formula, symmetry, case, theory, computed band gap [eV]
Ba2As, "Fm-3m, no. 225", -, HISS+SOC, 0.00
In2SeCl4, "I4/mmm, no. 139", -, LDA, 0.76
InSb2Te, "P-1, no. 2", -, HISS, 0.00
Zn2TiSi, "P4/mmm, no. 123", -1% biaxial strain in the (001) plane, SOGGA, 0.00